HSE gives S1 Se1 Sn1(110) surface (F4̄3m) (9.4 Å thick) a calculated minimum direct band gap of 1.331 eV.
rev-vdW-DF2 predicts that F6 Pd1 Rb2(111) surface (Fm3̄m) (4.9 Å thick) (remark: doubtful: it includes the strain energy of another functional's geometry) has a surface formation energy of 0.2 J m⁻².
GGA-PBEsol predicts that Cl substituting for O (6-fold site) in K3NO3 (I4cm) (1 in 12) has a substitutional energy of -1.0 eV.
vdW-DF3-opt2 gives Pt substituting for Sn in stannite Cu2CdSnS4 (I-42m) (1 in 5) a substitutional energy of 1.7 eV.
r²SCAN gives the (110) surface of Sn2SSe2Te (Imm2) (5.4 Å film) (remark: doubtful: it includes the strain energy of another functional's geometry) a surface formation energy of 0.2 J m⁻².
GGA-PBEsol predicts that Sc4CdAg (Cmmm) has a DOS within ~0.4 eV of EF of 1.417 states/eV per atom and a mixing enthalpy with respect to I4/mmm Sc₂Cd and I4/mmm Sc₂Ag of 11.85 meV per atom.
HSE gives CeOBiS2 (P4/nmm) a calculated VBM–CBM gap of 0.0 eV.
rev-vdW-DF2 predicts that Sb substituting for Pt (10-fold site) in Pt2Ge (P31m) (1 in 18) (remark: doubtful: it includes the strain energy of another functional's geometry) has a substitutional energy of 0.9 eV.
r²SCAN gives Cs4 O4 Rh1 (I4/m) (remark: not the ground state; doubtful) an electron effective mass of 2.94 m_e.
r²SCAN gives In1 S6 Ti3 (P3̄m1) a DOS within ~0.4 eV of EF of 0.388 states/eV per atom.
r²SCAN gives Rh1 Ta5(010) surface (Cmmm) (6.8 Å thick) a WF of 4.8 eV.
PBEsol+D3(BJ) predicts that Sr on the Ba site (SrBa) in barium silicide (BaSi₂) (R3̄m) (site fraction 1/8) has a DOS within ~0.4 eV of EF of 0.331 states/eV per atom.
GGA-PBEsol predicts that Ag6 O8 Zn1 (Fm3̄m) has a volume per atom of 15 Å^3/atom.
PET-MAD-S 1.6 (machine-learned potential) gives At1 Ba2 N2(010) surface (C2/c) (8.8 Å thick) a surface formation energy of 0.5 J m⁻².
GGA-PBEsol predicts that a (112̄0) surface slab of Au2 In1 Sn1 (film thickness ~8 Å, plane indexed on the ordered lattice, Al replacing the outermost In atoms) has a DOS within ~0.2 eV of EF of 0.307 states/eV per atom.
r²SCAN gives neutral Pd on the Mg site (PdMg) in As2 Mg2 Pd3 (C2/m) (vs. pure elements, 28 atoms/cell) an energy of formation of 0.9 eV.
LDA gives neutral Ga on the Mg site (GaMg) (12-fold site) in Cu1 Ga1 Mg4 (C2/c) (vs. pure elements, 24 atoms/cell) (remark: doubtful: it includes the strain energy of another functional's geometry) an energy of formation of -0.1 eV.
SCAN+rVV10 predicts that a (100) surface slab of Ag2 In1 Mg2 (film thickness ~8 Å, plane indexed on the ordered lattice, Cu replacing the outermost Ag atoms) (remark: doubtful) has a DOS within ~0.2 eV of EF of 0.352 states/eV per atom.
HSE predicts that Ir1 Pt1 Rh2(112̄0) surface (R3̄m) (4.1 Å thick) has a DOS within ~0.2 eV of EF of 1.213 states/eV per atom.
GGA-PBEsol gives Cu4 Na1 S3 Se1 (P3m1) a ΔEf of -0.4 eV/atom.
BLYP predicts that Sn on the In site (SnIn) in L12 Ni₃In (site fraction 1/8) has a DOS within ~0.4 eV of EF of 1.087 states/eV per atom, a degree of spin polarisation around EF of -26.29 %, a total spin moment per cell of 4.992 Bohr magnetons and a maximum spin magnetic moment on a single atom of 0.223 Bohr magnetons.
r²SCAN predicts that Sn on the In site (SnIn) in In1 Mg2 Rh3 (P4/mmm) (site fraction 1/4) has a lattice parameter along the a axis of 3.143 Å, a c lattice constant of 9.317 Å, an average bond length at the dopant site (8 nearest neighbors) of 2.708 Å and a volume change per atom of 0.034 %.
r²SCAN predicts that Bi3 Cu1 O6 (P2/m) has a ΔEf of -1.1 eV/atom.
HSE12s gives a sheet of BiSb2GaTe6 (P1) (1 layer) a calculated minimum direct band gap of 1.357 eV.
HSE gives BaNbP2O8 (C2/m) a DOS within ~0.4 eV of EF of 0.176 states/eV per atom.
HISS predicts that ZnIn2SnO6 (R3) has a calculated maximum gap around the Fermi energy of 4.008 eV and a calculated E_gap (HOMO-LUMO) of 4.008 eV.
GGA-PBEsol predicts that La1 Mg1 Y1 (I4mm) has a Debye temperature (elastic) of 216.2 K.
r²SCAN predicts that the neutral Ta vacancy (VTa) in Pt1 Ta1 (P4/nmm) (supercell of 32 atoms) has an average outward displacement of the defect's nearest neighbors of -0.062 Å and a displacement d_max of the most displaced host atom of 0.194 Å.
GGA-PBEsol predicts that a neutral Fe interstitial in FeMn2S4 (Cm) (28-atom cell, from the pure elements) has an energy of formation of 0.6 eV.
mBEEF gives Au2 Sb1 Sr2 (Immm) (remark: doubtful: it includes the strain energy of another functional's geometry) a ΔEf of -0.9 eV/atom.
GGA-PBEsol predicts that W on the Nb site (WNb) in C2 N2 Nb1 Zr3 (P6̄m2) (site fraction 1/4) has a substitutional energy of 0.9 eV.
LAK gives Mg3 Pd2 Pt1 Y3 (P31m) a DOS within ~0.4 eV of EF of 0.670 states/eV per atom.